amorphous-phase InGaZnO4, O atom (bonded to 2 In, 1 Ga and 1 Zn; 3.91 Å from the defect) at an O vacancy holding one H (charge +1; as H on metal; the missing O was bonded to 1 In, 1 Ga and 1 Zn; nearest metals In at 1.9 Å, Ga at 2.3 Å, Zn at 2.4 Å, In at 2.8 Å and In at 3.4 Å)
functional: r²SCAN
remark: not checked against measurements; a learned potential made the glass; without the cell's charged background, about 0.2 eV higher per unit of positive charge; with the core hole its sign may differ
initial-state O 1s binding-energy shift (relative to its element's mean in the defect-free film): 0.60 eV
initial-state O 1s binding-energy shift (relative to the same atom without the defect): 0.01 eV